Simulation summary

| Crystal | Symmetry | Case | Method | Result |
|---|---|---|---|---|
| W2Mo2SSe7 | Pm | +3% biaxial strain in the (001) plane | r2SCAN+rVV10 | computed bandgap 0.64 eV |
| Ga5AlAs6 | P3m1 | -2.4% biaxial strain in the (0001) plane | DFT (PBEsol) | harmonic average of the effective mass of holes over crystal directions 0.116 m0; strain energy per atom 14.35 meV per atom; ⟨σ$_∥$⟩ (tension positive) -4.252 GPa |